First-principles data

3C-SiC, Cl at the C position, +2 charge state with 1 unpaired e⁻ by DFT-HSE06 (remark: from a small supercell, whose images affect the defect strongly) -> onsite force constant Φ_ii of the chlorine atom along any direction 10.4 eV/Å²